Relaxed structures from a DFT study of gaseous Zr(OMe)4(PH3); name: tetramethoxo(phosphine)zirconium

They can include metastable forms and fragments. An ion may have rearranged or come apart. Learned potentials proposed many of the starting structures.

The neutral form of Zr(OMe)4(PH3) (4 C, 15 H, 4 O, 1 P and 1 Zr atoms, singlet), relaxed in ωB97X-D3(BJ):
25
pbc="F F F"
Zr -0.316 -0.004 0.062
C -0.004 -1.154 -2.876
O 0.441 -0.656 -1.644
H 0.405 -2.165 -3.058
H 0.329 -0.501 -3.703
H -1.107 -1.219 -2.914
C 0.665 -1.85 2.616
O 0.023 -1.151 1.6
H 1.759 -1.672 2.6
H 0.289 -1.541 3.608
H 0.501 -2.938 2.514
C -3.591 -0.266 -0.384
O -2.202 -0.22 -0.299
H -3.91 -0.658 -1.367
H -4.028 0.741 -0.26
H -4.012 -0.923 0.399
C 0.454 3.164 0.603
O -0.094 1.906 0.374
H 1.559 3.116 0.676
H 0.201 3.861 -0.216
H 0.074 3.596 1.547
P 2.616 0.146 0.125
H 3.533 0.584 1.11
H 3.16 0.882 -0.949
H 3.255 -1.079 -0.164

The cation of Zr(OMe)4(PH3) (4 C, 15 H, 4 O, 1 P and 1 Zr atoms, charge +1, doublet), relaxed in ωB97X-D3(BJ):
25
pbc="F F F"
Zr -0.085 -0.245 -0.553
C 0.714 -3.15 0.785
O 0.395 -1.848 0.333
H -0.146 -3.821 0.638
H 0.963 -3.115 1.857
H 1.58 -3.54 0.229
C -3.211 -0.307 -1.601
O -1.902 -0.188 -1.079
H -3.213 -0.05 -2.672
H -3.885 0.379 -1.065
H -3.574 -1.339 -1.474
C 0.209 2.713 0.776
O 0.19 1.275 0.98
H 0.202 2.887 -0.308
H -0.682 3.161 1.236
H 1.128 3.129 1.21
C 1.892 0.441 -3.101
O 1.082 0.27 -1.953
H 1.259 0.63 -3.982
H 2.496 -0.462 -3.273
H 2.566 1.299 -2.95
P 0.509 0.431 4.076
H -0.435 0.219 5.106
H 1.667 0.181 4.847
H 0.28 1.048 1.939

The anion of Zr(OMe)4(PH3) (4 C, 15 H, 4 O, 1 P and 1 Zr atoms, charge -1, doublet), relaxed in ωB97X-D3(BJ):
25
pbc="F F F"
Zr 0.054 0.487 0.299
C 1.623 2.586 2.04
O 0.472 2.08 1.451
H 1.967 3.512 1.53
H 2.458 1.857 2.008
H 1.446 2.849 3.104
C -3.25 0.361 0.095
O -1.934 0.762 0.108
H -3.937 1.222 -0.053
H -3.55 -0.13 1.046
H -3.46 -0.364 -0.722
C -0.378 0.288 -2.766
O 0.411 0.663 -1.687
H -0.43 -0.816 -2.88
H -1.422 0.653 -2.666
H 0.028 0.697 -3.717
C 2.691 -1.265 0.054
O 1.875 -0.34 0.679
H 2.633 -1.187 -1.053
H 3.755 -1.125 0.341
H 2.423 -2.311 0.321
P -0.694 -2.097 0.435
H -0.873 -3.359 -0.368
H 0.075 -2.787 1.401
H -1.983 -2.237 1

The neutral form of Zr(OMe)3(PH3) (3 C, 12 H, 3 O, 1 P and 1 Zr atoms, doublet), relaxed in ωB97X-D3(BJ):
20
pbc="F F F"
Zr -0.165 0.112 -0.148
C -0.051 3.022 -1.76
O -0.062 1.819 -1.057
H 0.75 3.027 -2.522
H 0.12 3.875 -1.078
H -1.015 3.185 -2.276
C -0.343 0.842 3.084
O -0.453 0.406 1.765
H 0.715 0.936 3.389
H -0.825 1.828 3.217
H -0.831 0.13 3.776
C 2.143 -1.839 -1.533
O 1.045 -1.164 -1.005
H 2.013 -2.934 -1.445
H 3.074 -1.566 -1.003
H 2.277 -1.599 -2.603
P -1.755 -2.117 0.257
H -3.045 -1.881 0.777
H -2.142 -2.829 -0.898
H -1.451 -3.25 1.062

The cation of Zr(OMe)3(PH3) (3 C, 12 H, 3 O, 1 P and 1 Zr atoms, charge +1, singlet), relaxed in ωB97X-D3(BJ):
20
pbc="F F F"
Zr 0.001 0.009 -0.001
C -0.51 -2.564 -2.005
O -0.23 -1.528 -1.079
H -0.113 -3.515 -1.619
H -0.036 -2.339 -2.972
H -1.598 -2.657 -2.143
C 1.793 2.4 -1.402
O 1.11 1.359 -0.724
H 2.782 2.546 -0.943
H 1.923 2.133 -2.462
H 1.218 3.335 -1.326
C -2.766 1.097 1.433
O -1.538 0.604 0.923
H -2.783 0.972 2.526
H -2.869 2.165 1.19
H -3.604 0.536 0.992
P 1.542 -0.969 2.051
H 2.791 -1.51 1.698
H 1.903 -0.056 3.057
H 0.985 -2.016 2.806

The anion of Zr(OMe)3(PH3) (3 C, 12 H, 3 O, 1 P and 1 Zr atoms, charge -1, singlet), relaxed in ωB97X-D3(BJ):
20
pbc="F F F"
Zr 0.195 0.664 -0.246
C 1.049 3.727 -1.251
O 0.659 2.478 -0.81
H 2.094 3.721 -1.623
H 0.992 4.48 -0.439
H 0.402 4.081 -2.08
C -2.183 0.512 2.059
O -1.187 0.338 1.114
H -1.872 0.115 3.046
H -2.44 1.582 2.193
H -3.11 -0.02 1.765
C 1.669 -2.051 -1.512
O 1.067 -0.921 -0.997
H 1.271 -2.973 -1.04
H 2.765 -2.039 -1.342
H 1.5 -2.138 -2.604
P -1.117 -2.814 1.33
H -1.289 -2.385 -0.007
H 0.173 -2.249 1.469
H -0.638 -4.109 0.975
